Computed values

According to HSE06 hybrid DFT, the point defect V_Al× (8-fold site) in RuCo2Al3 intermetallic (space group #123) (simulation box of 24 atoms) has a N(E) within ~0.4 eV of EF of 0.318 states/eV per atom. At the r2SCAN+SOC level, Ba substituting for Sr (4-fold site) in Sr5Ag3 (space group Fmmm) (1 in 20) shows a N(E) within ~0.4 eV of EF of 0.692 states/eV per atom. According to BLYP, Y5RhAu4 (space group P4/mmm) has a N(E) within ~0.4 eV of EF of 0.686 states/eV per atom. At the r2SCAN meta-GGA level, the point defect W_Co in TiCo intermetallic (space group #221) (substituted fraction x = 1/16) shows a N(E) within ~0.4 eV of EF of 0.602 states/eV per atom, a spin polarization near the Fermi level of 62.79 % and a maximum spin magnetic moment on a single atom of 1.311 Bohr magnetons. According to r2SCAN meta-GGA, the point defect V_Nb× (site 3 of 5) in TiNb14Al intermetallic (space group #123) (simulation box of 32 atoms) has a N(E) within ~0.4 eV of EF of 1.175 states/eV per atom. According to HSE06 hybrid DFT, the point defect P_Se in zirconium zinc selenide Zr3Zn4Se (space group #140) (substituted fraction x = 1/4) has a N(E) within ~0.4 eV of EF of 0.402 states/eV per atom. At the r2SCAN+D3(BJ)-ATM level, a neutral Zr vacancy (site 2 of 3) in Zr5P2S4 (space group R-3m) (33-atom cell) shows a N(E) within ~0.4 eV of EF of 0.382 states/eV per atom. At the DFT (PBEsol) level, MgScRuIrZn2 (space group #1) shows a N(E) within ~0.4 eV of EF of 0.492 states/eV per atom and an enthalpy of mixing ΔH_mix from the Amm2 end members Mg2RuIrZn2 and Sc2RuIrZn2 of -19.98 meV/atom. At the DFT-LDA level, Mg5LaY2 intermetallic (space group #139) shows a N(E) within ~0.4 eV of EF of 0.833 states/eV per atom. At the MS-PBEl level, the point defect P_Al× (6-fold site) in barium aluminum phosphide Ba5Al5P (space group #187) (simulation box of 44 atoms) shows a N(E) within ~0.4 eV of EF of 0.409 states/eV per atom. According to SOGGA11, the point defect Ga_In in Nb3In intermetallic (space group #123) (substituted fraction x = 1/8) has a N(E) within ~0.4 eV of EF of 0.649 states/eV per atom. At the DFT-LDA level, Cr2NiB2 (space group P4/mbm) shows a N(E) within ~0.4 eV of EF of 0.735 states/eV per atom.